According to DFT (PBEsol), Na2TeF6 in P312, No. 149 has an elastic Debye temperature of 257.2 K.
According to hybrid DFT (HSE06), the point defect V_Br (q = 0) (site 6 of 6) in CsLi2YBr6 in P1, No. 1 (30 atoms/cell) has a computed widest gap near the Fermi level of 4.031 eV, a computed gap between filled and empty levels of 1.222 eV, a net spin moment of the cell of 1 μB and a largest spin moment on one atom of 0.158 μB.
According to PBEsol+D3(BJ), Mg3La2Zn3 in R3m has a density of states within about 0.4 eV of the Fermi level of 0.459 states/eV per atom.
At the DFT (r2SCAN) level, TaNbMoP3 in Cm, No. 8 shows a volume of 15.4 Å³ per atom.
According to r²SCAN+rVV10, ordered Hf0.2Ti0.8Te2 in P-3m1, No. 164 has a density of states within about 0.4 eV of the Fermi level of 0.449 states/eV per atom.
According to MACE-MPA-0 (machine-learned potential), HfAuIn in P-6m2, No. 187 has a shear modulus (Hill average) of 45.48 GPa, a Young's modulus (Hill average) of 121.6 GPa, an elastic constant C11 of 194.4 GPa, an elastic constant C12 of 123.3 GPa, an elastic constant C13 of 78.34 GPa and an elastic constant C33 of 179.3 GPa.
According to GFN1-xTB (tight binding), WMo3S2Se6 in Pm, No. 6 (remark: doubtful: it relaxed to a cell whose proportions differ from the given one's by over 8%) has a computed widest gap near the Fermi level of 1.217 eV and a computed gap between filled and empty levels of 1.217 eV.
At the PET-MAD-S 1.6 (machine-learned potential) level, the point defect V_Si (q = 0) in Ta2Si in Pnma, No. 62 (Si-rich limit, 24-atom supercell) shows a defect formation energy of 3.43 eV.
According to vdW-DF3-opt1, a (110) film of Ti2NbRu3 (about 9 Å thick ({110} on the underlying cubic axes), with Ir for the outermost Ru) has a work function of 4.64 eV.
At the hybrid DFT (HSE06) level, the (11-20) surface of ZnGaAsS in R3m, No. 160 (film 9.8 angstroms in thickness) shows a mean distance to the nearest neighbour of 2.349 Å, a distance between the film's outermost nuclei of 8.525 Å and a shortest distance between two atoms of 2.270 Å.
According to TASK, Rh3Pt in P4/mmm, No. 123 has a density of states within about 0.2 eV of the Fermi level of 1.274 states/eV per atom and a mean Fermi velocity of 4.314 10⁵ m/s.
According to DFT (PBEsol), a vanadium atom occupying a titanium lattice site in Ba2TiFeO6 in Fm-3m, No. 225 (site fraction 1/4) has a density of states within about 0.4 eV of the Fermi level of 0.370 states/eV per atom, a spin polarisation near the Fermi level of -42.44 %, a net spin moment of the cell of 10.38 μB and a largest spin moment on one atom of 2.301 μB.
According to DFT (PBEsol), the point defect As_Ge (5-fold site) in La3Pd4Ge4 in C2/m, No. 12 (site fraction 1/12) has a density of states within about 0.4 eV of the Fermi level of 0.660 states/eV per atom.
According to r²SCAN+D3(BJ), RuAu2O5 in I4mm, No. 107 has a lattice constant a of 6.009 Å, a lattice constant c of 6.382 Å, a density of 8.286 g/cm³, a mean distance to the nearest neighbour of 1.896 Å and a mean distance from Au to its 4 nearest neighbours of 2.160 Å.
According to DFT (r2SCAN), the point defect V_O (q = 0) (3-fold site) in BaFeS2O8 in P-3, No. 147 (36 atoms/cell) has a mean outward shift of the defect site's first shell of neighbours of -0.256 Å and a largest shift of a host atom of 0.454 Å.
According to r²SCAN-L, Pd3Ni3Ag2AuIn6 in R3, No. 146 (remark: doubtful: it includes the strain energy of another functional's geometry) has an energy of mixing from PdNiAuIn2 and PdNiAgIn2 in the P3m1 structure of 0.844 meV/atom.